subsurface N interstitial in Mo(100), least strongly bound atom of the N adlayer (10.1 nm⁻², 8 per cell), lowest-energy site at a depth of up to 2.15 Å, other adatoms remaining on the surface by rev-vdW-DF2 → Δz of N from the topmost clean-surface atoms (positive outward) -1.06 angstrom, shortest N–Mo distance 2.01 angstrom, distance d_N–N to the nearest neighbouring N of the overlayer 2.91 angstrom, net Bader charge of N -1.35 e
atomic nitrogen incorporated interstitially in tetragonal WSi2 just below its Si-terminated (112) facet, least strongly bound atom of the N adlayer (4.8 nm⁻², 4 per cell), lowest-energy site at a depth of up to 2.15 Å, other adatoms remaining on the surface by rev-vdW-DF2 → Δz of N from the topmost clean-surface atoms (positive outward) -1.03 angstrom, shortest N–Si distance 1.76 angstrom, shortest N–W distance 2.20 angstrom, distance d_N–N to the nearest neighbouring N of the overlayer 2.61 angstrom, net Bader charge of N -1.95 e
transition state for nitrogen diffusion into stepped rhodium(211), N areal density 1.4 nm⁻², path endpoints: lowest-energy subsurface sites ≤ 2.15 Å and 2.15–4.3 Å deep by rev-vdW-DF2 → Δz of N from the topmost clean-surface atoms (positive outward) -3.26 angstrom, shortest N–Rh distance 1.83 angstrom, net Bader charge of N -0.76 e